When a (10-10)-oriented Pd2Sn surface in P-62m, No. 189 (6.4 Å thick film) is calculated with BEEF-vdW, the work function Φ is 4.74 eV.

We ran HSEsol on a (10-10)-oriented Sc3NiAu2 surface in P-3m1, No. 164 (12.1 Å thick film) and found that its work function Φ is 3.40 eV.

When a (0001)-oriented Pd3Se2 surface in R32, No. 155 (5.2 Å thick film) is calculated with DFT (r2SCAN), the work function Φ is 5.36 eV.

We ran DFT (PBEsol) on a (110)-oriented Hf3Ru2Ir surface in P4/mmm, No. 123 (9.2 Å thick film) and found that its work function Φ is 4.40 eV.

We ran DFT (PBEsol) on a (001)-oriented Zr8Si surface in I4/mmm, No. 139 (6.3 Å thick film) and found that its work function Φ is 3.68 eV.

We ran DFT (r2SCAN) on a (11-20)-oriented NaCrSe2 surface in R3m, No. 160 (3.7 Å thick film) and found that its work function Φ is 4.33 eV.

We ran DFT (r2SCAN) on a (001)-oriented TiPSe surface in Immm, No. 71 (12.0 Å thick film) and found that its work function Φ is 5.29 eV.

We ran DFT (PBEsol) on a film, in (100) orientation, of SrMgAg (thickness t ≈ 8 Å (ordered-cell indices), Au substitution at the outermost Ag sites) and found that its work function Φ is 3.47 eV.